First-principles data

Q: What does PBEsol give for ordered AlP0.5As0.5 (No. 160) (remark: without LO-TO splitting)?
A: The top zone-centre optical mode is 417 cm⁻¹.

Q: What does r2SCAN+rVV10 give for ZrV2S5Se (Cm) (remark: without LO-TO splitting)?
A: The top zone-centre optical mode is 386 cm⁻¹.

Task: estimate the PBEsol result for CaAuCsTe2 (No. 67) (remark: without LO-TO splitting).
Answer: top zone-centre optical mode 234 cm⁻¹

Q: What does r2SCAN give for ZnCuSr2 (No. 160) (+2.4% uniaxial strain along [11-20]) (remark: without LO-TO splitting)?
A: The top zone-centre optical mode is 168 cm⁻¹.